Simulation summary

When CaCu5-type GdFe₅ is calculated with DFT-r2SCAN, the bulk modulus K is 117 GPa. We ran DFT-r2SCAN on Zr₂AgB₃ (No. 164) and found that its modulus of rigidity (G) is 109 GPa and its E-modulus is 268 GPa. When SiI₃ (No. 148) is calculated with diffusion Monte Carlo on cohesion (with LDA's fixed nodes, against r²SCAN), the change in cohesive energy on going from DFT to diffusion QMC is 0.04 eV per atom. When Pt3Se2 (R32) is calculated with r²SCAN+rVV10, the magnetization M is 0.0 μB/atom. We ran DFT-r2SCAN on Sc₃Ge₂ (No. 140) and found that its volumetric mass density is 4.70 g cm⁻³, its decomposition energy (negative if stable) is 61 meV atom⁻¹, its cohesion energy is 4.83 eV per atom and its DOS at EF is 0.60 per eV per atom. When Cu2Be2O5 (P-3m1) is calculated with DFT-r2SCAN, the formation energy per atom is -1.5 eV per atom. When a (11-23)-oriented surface of Ga₂Sb₂S (No. 187) is calculated with r²SCAN+rVV10, the work function φ is 4.7 eV. When Nb₅S₂ (No. 139) is calculated with r²SCAN+rVV10, the mean atomic volume is 17 Å3/atom. We ran r²SCAN+rVV10 on Sr₂SnGe (No. 38) and found that its modulus of rigidity (G) is 28 GPa and its E-modulus is 68 GPa. We ran DFT-r2SCAN on Cu₂ScAlO₄ (No. 149) and found that its volumetric mass density is 4.85 g cm⁻³, its decomposition energy (negative if stable) is 49 meV atom⁻¹ and its cohesion energy is 5.74 eV per atom. When Pb₂Cd₄HfO₈ (No. 139) is calculated with DFT-r2SCAN, the magnetization M is 0.0 μB/atom. We ran PBEsol+DMFT at 600 K with a fixed double counting, paramagnetic on Fe₈Si (No. 148) (double counting: fixed, bands: pbesol, kelvin: 600) and found that its paramagnetic DMFT band gap is 0.0 eV, its largest screened local moment along one axis from paramagnetic DMFT is 1.76 μB and its largest DMFT instantaneous on-site magnetic moment (z component) is 2.32 μB. When a (111)-oriented surface of La₃Rh₃Sb₄ (No. 220) is calculated with DFT-r2SCAN, the surface energy per unit area is 0.9 J/m2. When CaAgSe₂ (No. 12) is calculated with DFT-r2SCAN, the magnetization M is 0.0 μB/atom. We ran DFT-r2SCAN on MgAl₂O₄ (No. 31) and found that its modulus of rigidity (G) is 43 GPa and its E-modulus is 113 GPa. Experiment gives MgAl2O4 (Fd-3m) a shear modulus of 107 GPa (ceramic, extrapolated to zero porosity). Experiment gives MgAl2O4 (spinel, Fd-3m) a Young's modulus of 238 GPa (ceramic, 5% porosity). When Mn₃Co₄Pt (No. 187) (ISPIN = 1) is calculated with DFT-r2SCAN, the formation energy per atom is 0.4 eV per atom. When YZn₃GaBi₄ (No. 6) is calculated with r²SCAN+rVV10, the magnetization M is 0.0 μB/atom. We ran Boltzmann equation in PET-MAD, on a structure that the potential relaxed and DFT didn't on fluorite-type LaH2 (Fm-3m) (temperature: 300) (remark: without scattering by electrons; metallic, and in good metals electrons carry most of the heat; the lattice part leaves out scattering by electrons, so may be too high) and found that its Tr(κL)/3 at 300 K (BTE, ML interatomic potential) is 14.53 W/m·K, its lattice thermal conductivity along the most conductive direction at 300 K from the Boltzmann transport equation with a machine-learned potential is 14.53 W/m·K, its lowest principal lattice thermal conductivity (LTC) at 300 K from a phonon BTE calculation with a machine learning potential (MLP) is 14.53 W/m·K, its anisotropy factor κ_lat(max)/κ_lat(min) at T = 300 K from the BTE with MLIP force constants is 1.00, its direction-averaged LTC in the isotopically pure limit at 300 K (MLP-based phonon BTE) is 14.53 W/m·K and its a-axis lattice thermal conductivity at 300 K (BTE, machine-learned potential) is 14.53 W/m·K. When Mn₂MoF₇ (No. 9) is calculated with r²SCAN+U, the mean atomic volume is 14 Å3/atom. When Ba4Be4Si19 (P42mc) is calculated with DFT-r2SCAN, the modulus of rigidity (G) is 62 GPa and the E-modulus is 145 GPa. When Bi₂SnTe₅ (No. 1) is calculated with r²SCAN+rVV10, the volumetric mass density is 7.01 g cm⁻³, the decomposition energy (negative if stable) is 19 meV atom⁻¹ and the cohesion energy is 2.86 eV per atom. We ran DFT-r2SCAN on NbCrPt₅ (No. 71) and found that its magnetization M is 0.0 μB/atom. When Mn₂PtAl (No. 59) is calculated with DFT-r2SCAN, the magnetization M is 0.0 μB/atom. We ran HSE06, with r²SCAN's spin-orbit correction on MgInAsTe (No. 31) (light: sun, lifetime: 1, gap: HSE06, bands: semilocal) and found that its theoretical absorber band gap in the cell is 1.45 eV. We ran r²SCAN+rVV10 on AgInO(AsO₄) (No. 19) and found that its mean atomic volume is 13 Å3/atom. When CoSb₂S₂O₄F₁₂ (No. 2) is calculated with r²SCAN+U+rVV10, the bulk modulus K is 18 GPa. When TiRu₂O₇ (No. 136) is calculated with r²SCAN+rVV10, the magnetization M is 0.0 μB/atom. We ran r²SCAN+rVV10 on HfSe (No. 62) and found that its formation energy per atom is -1.3 eV per atom. When ZnFeO₂ (No. 43) (double counting: following, kelvin: 600) is calculated with r²SCAN+DMFT at 600 K, paramagnetic, the paramagnetic DMFT band gap is 1.5 eV, the largest screened local moment along one axis from paramagnetic DMFT is 3.83 μB and the largest DMFT instantaneous on-site magnetic moment (z component) is 3.85 μB. When ScInF₆ (No. 148) is calculated with derived from DFT (r²SCAN), the Eg (r2SCAN starting point of G0W0) is 6.91 eV. When Sc₂Se₃ (No. 70) is calculated with DFT-r2SCAN, the magnetization M is 0.0 μB/atom. When In₂W₂O₇ (No. 15) is calculated with DFT-HSE06, the magnetization M is 0.0 μB/atom.